Simulation summary

At the level of a mean-field microkinetic model on RPBE//rev-vdW-DF2 (worse than guessing on published processes), Ir(acac)3-based thermal ALD of iridium on iridium (211) with N$_2$H$_4$ as the reactant gas (doses: 10 Pa for 2 s then 100 Pa for 10 s, with 5 s purges, acac: acetylacetonate) (remark: this model missed its lab check; every site acts as a step edge in the model; the model has no sink for the precursor's carbon, so any that stays limits growth; no growth of Ir; that may be false, as this functional puts deposition too far uphill) shows a net Ir growth per cycle (100 °C) of 0.00 atoms/nm², a net Ir growth per cycle (200 °C) of 0.00 atoms/nm², a net Ir growth per cycle (300 °C) of 0.00 atoms/nm² and a net Ir growth per cycle (400 °C) of 0.00 atoms/nm².